Hf6PdCu intermetallic (I4/mmm)
functional: DFT-r2SCAN
reflectance (450 nm): 52 %
reflectance (550 nm): 63 %
reflectance (633 nm): 63 %
reflectance (650 nm): 63 %

lanthanum molybdenum oxide La3MoO7 (Pmn21)
functional: r2SCAN+U
effective density of valence states at 300 K: 9.9e+19 per cm³
distance to the next valence band of its spin: 0.00 eV
distance to the valence top of the other spin: 1.56 eV

lanthanum actinium nitride La4AcN5 (Immm)
functional: DFT-r2SCAN
nearest neighbours (La–N): 2.61 Å
nearest neighbours (Ac–N): 2.68 Å

Zr3Ni2RhAl3 (P-62m)
functional: DFT-r2SCAN
colour CIELAB (L*): 80
colour CIELAB (a*): -2
colour CIELAB (b*): 3
colour CIELAB (C*): 3

rubidium cobalt selenide Rb2CoSe2 (Ibam)
functional: r2SCAN+rVV10
quadrupole coupling size (Co): 16.0 MHz
highest NQR line (Co): 3.15 MHz
field gradient Vzz (Se): -9.08 ×10²¹ V/m²
field gradient's asymmetry (Se): 0.05

C10H16O10Zn (P-1)
functional: r2SCAN+rVV10
distance to the next valence band: 1.17 eV

La2Ir9B6 (P6/mmm)
functional: DFT-r2SCAN
nearest neighbours (Ir–B): 2.16 Å
nearest neighbours (La–Ir): 3.06 Å

Na3Li3MgCl8 (R-3m)
functional: DFT-r2SCAN
quadrupole coupling size (Li): 0.011 MHz
highest NQR line (Li): 0.006 MHz
field gradient Vzz (Mg): 0.162 ×10²¹ V/m²
field gradient's asymmetry (Mg): 0.00
quadrupole coupling size (Mg): 0.777 MHz
highest NQR line (Mg): 0.233 MHz

potassium cerium chloride K3CeCl6 (R-3)
functional: r2SCAN+U shifted to the HSE06 gap
refractive index at long wavelengths: 1.49
electronic permittivity: 2.23
refractive index at 589 nm: 1.50
birefringence at long wavelengths: 0.005
birefringence at 589 nm: 0.006
Abbe number: 62

Hf2MoPt intermetallic (Fm-3m)
functional: DFT-r2SCAN
unscreened plasma energy of free electrons: 3.36 eV
lowest plasmon: 14.33 eV
plasmonic quality −ε1/ε2 at 633 nm: 0.06
sunlight absorbed by an opaque piece: 41 %
daylight through a 10 nm film: 22 %
mean interband ε2 from 800 to 2500 nm: 46

Lu2MgFeO6 (P-1)
functional: r2SCAN+U shifted to the HSE06 gap
refractive index at 589 nm (at 57° from b): 2.14
refractive index at 589 nm (at 33° from b): 2.48
refractive index at 589 nm (at 29° from a): 2.57

CsNaTiBr6 (P312)
functional: r2SCAN+rVV10 shifted to the HSE06 gap
refractive index at long wavelengths: 1.86
electronic permittivity: 3.45
refractive index at 589 nm: 1.99
birefringence at long wavelengths: 0.010
birefringence at 589 nm: 0.029
Abbe number: 6.7